r2SCAN+U predicts that CaMn4O8 (P-1) has an energy above hull of 43 meV/atom and a density of 3.91 g/cm³.

r2SCAN+rVV10 gives Ag1 Au1 Se4 Y2 (#187) an electron effective mass of 0.49 electron masses.

r2SCAN+rVV10 predicts that Cs2 S14 Sn1 (#14) has a mean Bader charge (Cs) of 0.85 e, a mean Bader charge (Sn) of 1.54 e and a mean Bader charge (S) of -0.23 e.

r2SCAN+rVV10 gives CsBeCrSe3 (Cmcm) a quadrupole coupling size (Be) of 0.257 MHz, a highest NQR line (Be) of 0.137 MHz, a field gradient Vzz (Cr) of 3.15 ×10²¹ V/m², a field gradient's asymmetry (Cr) of 0.34, a quadrupole coupling size (Cr) of 11.4 MHz and a highest NQR line (Cr) of 5.83 MHz.

DFT (r2SCAN) predicts that In3 Ir1 Pt1 Ti3 (#174) has an electrons per atom (filled shells, In 5s) of 1.1, a band centre from the Fermi level (filled shells, In 5s) of -6.33 eV, an electrons per atom (filled shells, In 5p) of 2.4 and a band centre from the Fermi level (filled shells, In 5p) of -3.45 eV.

r2SCAN+rVV10 predicts that Co1 Cs1 Se3 Ti1 (#11) has a formation energy of -1.13 eV per atom.

DFT (r2SCAN) gives Bi1 Pd1 Y4 (#11) a volume of 28.6 Å³ per atom.

DFT (r2SCAN) gives Pd6AlGe (P4/mmm) a plasma frequency of 3.99 eV, a rms Fermi velocity of 3.63 ×10⁵ m/s, a resistivity times mean free path of 12.8 ×10⁻¹⁶ Ω m², a lowest plasma frequency of 3.95 eV, a highest plasma frequency of 4.06 eV and a resistivity times mean free path along best axis of 12.0 ×10⁻¹⁶ Ω m².